DFT results

## Mo4Se3STe4, two-dimensional crystal
Stillinger-Weber (force field) results
remark: doubtful: the cell and its end members may not have kept one structure
energy of mixing from MoSTe and MoSeTe as such sheets: 0.599 meV/atom